Task: estimate the DFT-PBEsol result for a P_Se center in Y₈BiTe₄Se₃ (space group R3̄m) (1 in 6).
Answer: density of states within about 0.4 eV of the Fermi level 0.439 states/eV per atom

Q: What does hybrid DFT (HSE06) give for InB4N4P (space group R3m)?
A: The bulk modulus is 235 GPa.

Task: estimate the DFT-PBEsol result for a neutral V_Au center (8-fold site) in Sr₂Au₃Ga₄Bi (space group P4̄m2) (30-atom cell) (remark: doubtful: it relaxed to a cell whose proportions differ from the given one's by over 8%).
Answer: density of states within about 0.4 eV of the Fermi level 0.360 states/eV per atom

Task: estimate the DFT (r2SCAN) result for the (1 1 0) face of Hf₂Zr₂N₃ (space group C2/m) (9.2 Å film).
Answer: work function 3.44 eV

Task: estimate the HSE12s result for a neutral Xeᵢ center in YPd₆Sb₄ (space group P6̄m2) (33-atom cell).
Answer: density of states within about 0.4 eV of the Fermi level 0.315 states/eV per atom

Q: What does AM05 give for a W_Nb center in rock-salt NbC (space group Fm3̄m) (1 in 16) (remark: doubtful: it includes the strain energy of another functional's geometry)?
A: The substitution energy is 1.36 eV.

Q: What does DFT (r2SCAN) give for NiCu₃ (space group P4/mmm)?
A: The formation energy is 0.03 eV per atom.

Task: estimate the M05-2X result for a Pb_Ga center in GaSBr (space group Pmn2₁) (1 in 8).
Answer: calculated gap between filled and empty levels 3.125 eV, net spin moment of the cell 1 μB and largest spin moment on one atom 0.298 μB

Task: estimate the DFT (r2SCAN) result for a neutral V_In center (site 2 of 3) in In₅Sn₂Bi₄ (space group P2/m) (33-atom cell) (remark: doubtful).
Answer: density of states within about 0.4 eV of the Fermi level 0.455 states/eV per atom

Task: estimate the EAM (force field) result for Ta₂W₃ (space group R3̄m).
Answer: volume 16.6 Å³ per atom

Task: estimate the DFT (r2SCAN) result for InGa3Al2N4P2 (space group C2).
Answer: mean distance from Ga to its 4 nearest neighbours 2.099 Å and mean distance from In to its 4 nearest neighbours 2.173 Å

Q: What does DFT (LDA) give for a Pb_Al center in MnIr₃Al₂ (space group P4/mmm) (1 in 8) (remark: doubtful: it includes the strain energy of another functional's geometry)?
A: The substitution energy is 4.94 eV.

Task: estimate the SevenNet-0 (machine-learned potential) result for a neutral Ge vacancy in half-Heusler NbIrGe (space group F-43m) (48-atom cell, from the pure elements).
Answer: formation energy 2.79 eV

Q: What does evGW0@r2SCAN give for Mg₄Ag₂InGaS₈ (space group Amm2)?
A: The onset of strong absorption (10 per μm) is 4.400 eV, the reflectance at 589 nm is 14.00 %, the refractive index at 589 nm is 2.196, the extinction coefficient at 589 nm is 0.000, the refractive index at 193 nm is 2.659 and the extinction coefficient at 193 nm is 0.944.

Q: What does r2SCAN+D3(BJ) give for CuAlSe₂ (space group P4₂/m)?
A: The formation energy is -0.58 eV per atom.

Task: estimate the OFR2 result for TiNb₃Al₁₂ (space group Im3̄m).
Answer: volume 15.5 Å³ per atom

Task: estimate the hybrid DFT (HSE06) result for the (0 0 1) face of CsYbI₃ (space group Pnma) (8.3 Å film) (remark: 4f levels left out).
Answer: ionization energy 6.68 eV

Task: estimate the WC result for a Ta_Zr center (next to 6 Cu and 6 P) in Zr₃Fe₂Cu₂P₄ (space group P3̄m1) (1 in 9).
Answer: density of states within about 0.4 eV of the Fermi level 0.504 states/eV per atom

Task: estimate the r2SCAN+rVV10 result for Sn substituting for As (site 2 of 2) in Ti3Ni4As4 (space group I-42m) (1 in 12) (remark: doubtful: it includes the strain energy of another functional's geometry).
Answer: substitution energy 1.61 eV

Task: estimate the DFT (r2SCAN) result for the (1 0 0) face of BaS₃ (space group Aea2) (13.7 Å film).
Answer: surface energy 0.30 J/m²

Q: What does HISS give for the (0 0 1) face of KAs (space group P2₁2₁2₁) (5.8 Å film)?
A: The calculated band gap is 1.49 eV.

Q: What does DFT (r2SCAN) give for the (11-20) surface of Ni7Cu2 (space group P-31m) (8.5 Å film)?
A: The surface energy is 2.34 J/m².

Task: estimate the DFT (r2SCAN) result for the (11-20) surface of Cs5AuAs2 (space group R-3m) (12.3 Å film).
Answer: surface energy 0.25 J/m²

Q: What does rMS-RPBEl give for a neutral V_As center (site 2 of 3) in Ga₆As₅Sb (space group Pmm2) (24-atom cell) (remark: doubtful: the moment doesn't fit the electron count, so bands are partly filled on this k-mesh)?
A: The net spin moment of the cell is 0.669 μB and the largest spin moment on one atom is 0.082 μB.

Task: estimate the hybrid DFT (HSE06) result for Br substituting for O (site 2 of 3) in Ruddlesden–Popper Sr3V2O7 (space group I4/mmm) (1 in 28).
Answer: net spin moment of the cell 9 μB and largest spin moment on one atom 1.460 μB

Q: What does vdW-DF-C09 give for a Sb_As center in Ge₂As₂Te₅ (space group P3̄m1) (1 in 8) (remark: doubtful: it includes the strain energy of another functional's geometry)?
A: The substitution energy is -0.20 eV.

Q: What does MACE-MPA-0 (machine-learned potential) give for Sr₆Te₄SSe (space group C2/m)?
A: The bulk modulus is 35 GPa.

Task: estimate the TASK result for the (001) surface of Li4SeO5 (space group C2/c) (11.6 Å film).
Answer: ionization energy 5.59 eV

Q: What does DFT-PBEsol give for a neutral V_P center in In₃PAs₂ (space group P3̄m1) (24-atom cell)?
A: The mean outward shift of the defect site's first shell of neighbours is 0.119 Å and the largest shift of a host atom is 0.119 Å.

Q: What does PET-OMat-S (machine-learned potential) give for the (1 0 0) face of Ta₆Ru₅Rh (space group C2/m) (6.2 Å film)?
A: The surface energy is 2.76 J/m².

Task: estimate the DFT-PBEsol result for the (1 0 0) face of KNa₄I₅ (space group Immm) (6.9 Å film).
Answer: electron affinity 2.37 eV

Task: estimate the DFT (r2SCAN) result for a Ge_P center (site 3 of 3) in CuSi₂P₃ (space group Cc) (1 in 18).
Answer: lattice constant a 6.404 Å, lattice constant b 11.16 Å, lattice constant c 6.413 Å, mean distance from the doped site to its 4 nearest neighbours 2.346 Å and change in volume per atom 0.922 %